Simulation summary

Q: What does BEEF-vdW give for tetragonal MgAg2Sn (P4/mmm, no. 123) (remark: without LO-TO splitting)?
A: The highest zone-center phonon is 209 cm⁻¹.

Task: estimate the DD-PBE0 result for tetragonal NaGaSnO4 (I-4, no. 82).
Answer: calculated smallest direct gap 5.347 eV

Q: What does PET-MAD-S 1.6 (machine-learned potential) give for monoclinic VP2 (C2/m, no. 12)?
A: The volume is 13.6 Å³ per atom.

Q: What does PET-MAD-S 1.6 (machine-learned potential) give for tetragonal Mo2Cu (I4/mmm, no. 139)?
A: The bulk modulus is 208 GPa.